Crystal, Space group, System, Method, Remark, Result
ordered Hf0.5Zr0.5O2, Pc, "F-N pair (F_O–N_O), polar orthorhombic phase, Hf and Zr in alternate (001) planes, charge +1, spin 1/2, on the O site with 1 Hf and 2 Zr at a mean 2.11 Å and the O site with 2 Hf and 1 Zr at a mean 2.11 Å, about C1 symmetry, nucleus: F with 2 Zr at 2.14 to 2.29 Å and 1 Hf at 2.31 Å, part of the defect, 2.85 Å from the atom with the most spin", DFT-HSE06, this charge is never the stable one; in a test radical the isotropic part was over 25% off the all-electron value, smallest-magnitude principal value of the ¹⁹F hyperfine tensor -3.67 MHz; ¹⁹F principal hyperfine coupling constant (intermediate in magnitude) -8.78 MHz; principal value of A(¹⁹F) with the largest magnitude -9.93 MHz; core spin-polarization component of the ¹⁹F isotropic HFCC 0.52 MHz
rhombohedral antimony tritelluride (Sb2Te3), R-3m, "tetradymite structure, stretched along [10-10] under uniaxial stress", rev-vdW-DF2, not checked against measurements; in r2SCAN+rVV10 an instability sets in before the peak, engineering tensile strain at peak stress 25 %
bare In0.5Ga0.5As(110), -, "C atom (bonded to 3 H and N; one of 2 alike) of intact adsorbed SiMe3(NMe2), coverage 0.69 per nm²", HSE06 ΔSCF on r2SCAN+rVV10 geometries, "its lab check passed, but had no case like this; the alloy is an ordered stand-in", binding energy Eb of the carbon 1s level with respect to the vacuum level of the surface without adsorbates (calibrated to one measured line) 290.55 eV
a-InGaZnO (In:Ga:Zn = 2:3:1), -, "In atom (bonded to 6 O; 2.78 Å from the defect) at interstitial H (charge -1; as a hydroxyl; nearest metals Zn at 2.2 Å, In at 2.4 Å, In at 2.6 Å, In at 2.8 Å and Ga at 3.3 Å)", DFT-r2SCAN, "not checked against measurements; a learned potential made the glass; metals trap two of the electrons, and in HSE06 such forms are almost never as stable as charge +1; without the cell's charged background, about 0.2 eV higher per unit of positive charge; with the core hole its sign may differ", initial-state chemical shift of the In 1s binding energy from its mean in the defect-free film 0.30 eV; change in the atom's initial-state In 1s binding energy on introducing the defect 0.32 eV
monoclinic zirconium oxide, P21/c, "N-N pair (N_O–N_O), charge +2, spin 1, on the O site with 3 Zr at a mean 2.09 Å and the O site with 3 Zr at a mean 2.09 Å, about C1 symmetry, nucleus: N with 1 N at 1.26 Å and 3 Zr at 2.29 to 2.38 Å, part of the defect, 1.26 Å from the atom with the most spin", DFT-HSE06, the ground state is unsure, isotropic ¹⁴N hfcc 9.15 MHz; ¹⁴N anisotropic hyperfine constant b (A∥ = a + 2b) -9.58 MHz; CQ(¹⁴N) -1.50 MHz; EFG asymmetry parameter η 0.16; ∫(ρ↑ − ρ↓) dV over the atom's Voronoi cell 0.735 electrons; s-projected spin magnetization within the atom's PAW sphere 0.015 electrons
a-GaZnO (Ga:Zn = 1:1), -, "O atom (bonded to 1 Ga and 2 Zn at 1.84 to 1.99 Å), no defects, quench #7", HSE06 on r2SCAN geometries, such values missed their lab check; a learned potential made the glass, electric quadrupole coupling constant C_Q of the O-17 nucleus 4.52 MHz
"clean, distorted cubic TaN(100) surface", -, "F atom (bonded to C, and to Ta of the surface) of intact adsorbed CHF3, areal coverage of 0.65 per square nanometer", PBEsol ΔSCF on r2SCAN+rVV10 geometries, "its lab check passed, but had no case like this; the thin slab distorts; the surface is metastable, as it has a lower form; the slab is probably too thin, so it may be 0.4 eV off", "F 1s binding energy (referenced to the Fermi level, calibrated to one measured line) 688.95 eV"
a-InZnO (In:Zn = 2:1), -, "O atom (bonded to 3 In at 2.04 to 2.09 Å) (the higher in coupling of 2 such), no defects, quench #3", HSE06 on r2SCAN geometries, such values missed their lab check; a learned potential made the glass, electric quadrupole coupling constant C_Q of the O-17 nucleus 6.56 MHz
adsorbate-free W (110) facet, -, "surface W atom (bonded to 10 W, and to Cl of the adsorbate; 0.1 Å above the adsorbate-free surface's top heavy atom; one of 4 alike) beside intact adsorbed TaCl5, areal coverage of 0.88 per square nanometer", r2SCAN+rVV10, "partly dissociated, with a bond stretched by over 18%; at best metastable, as a reacted form is lower", shortest W-W bond distance 2.70 Å; longest W–W bond length 3.20 Å; interatomic distance of the W-Cl bond (substrate to adsorbate) 2.57 Å
adsorbate-free Mo (110) facet, -, "intact adsorbed TiI4, areal coverage of 0.89 per square nanometer", r2SCAN on r2SCAN+rVV10 geometries, "partly dissociated, with a bond stretched by over 18%; at best metastable, as a reacted form is lower", work function after adsorption 3.88 eV
HfO2, Pca21, "Si on Hf's site next to Si on Hf's site, charge -2, C1 symmetry, local vibrational mode: the 5th highest of 7", DFT-r2SCAN, "its lab check passed, but had no case like this; may lie within the host's longitudinal optical band", harmonic isotope shift for ²⁸Si → ³⁰Si at both Si atoms of the defect -2.5 cm-1; ¹⁶O → ¹⁸O isotope shift of the harmonic frequency for a nearby O atom -5.7 cm-1
cubic indium(III) phosphide, F-43m, "C-P pair (C_P–P_In), charge 0, spin 1/2, about Cs symmetry, nucleus: In with 4 P at 2.56 to 2.57 Å, 6.57 Å from the atom with the most spin", DFT-HSE06, -, ∫(ρ↑ − ρ↓) dV over the atom's Voronoi cell 0.009 electrons; s-projected spin magnetization within the atom's PAW sphere 0.003 electrons; p-orbital spin population in the atom's PAW sphere 0.005 electrons; d-projected spin magnetization within the atom's PAW sphere 0.001 electrons
interstitial O near the interface of amorphous Al2O3 on bixbyite In2O3(001), -, "2.7 Å into the amorphous Al2O3 from interface 2, bonded to 1 Al + 1 In + 1 O at charge +2, bonded to 2 Al + 2 In at charge -2", DFT-HSE06, one site in one model; not converged with the cell's size; its depth differs with its charge; this method missed its lab check; includes rebonding, ΔQ (+2/0) 16.7 amu^½ Å
gaseous SbMe2(NHMe), -, name: dimethyl(methylamido)antimony, binary-encounter-Bethe (BEB) theory on G0W0 levels//ωB97X-D3(BJ), not checked against measurements, Maxwell-averaged electron ionisation rate coefficient ⟨σv⟩ at Te = 2 eV 7.2e-16 m³/s; Maxwell-averaged electron ionisation rate coefficient ⟨σv⟩ at Te = 3 eV 4.9e-15 m³/s; Maxwell-averaged electron ionisation rate coefficient ⟨σv⟩ at Te = 5 eV 2.8e-14 m³/s; Maxwell-averaged electron ionisation rate coefficient ⟨σv⟩ at Te = 10 eV 1.3e-13 m³/s
subsurface interstitial N under the Mo/Si-terminated tetragonal MoSi2(110) surface, -, "1.9 N atoms/nm², most stable site up to 2.15 Å deep", rev-vdW-DF2, a host atom moved far off its site, perpendicular height of nitrogen measured from the outermost atoms of the clean surface -0.34 Å; N–Si nearest-neighbour distance 1.77 Å; N–Mo nearest-neighbour distance 2.20 Å; Bader charge on N -1.51 e
gaseous ICN, -, name: cyanogen iodide, binary-encounter-Bethe (BEB) theory on G0W0 levels//ωB97X-D3(BJ), this method missed its lab check, maximum total electron-impact ionization cross section 7.88 Å²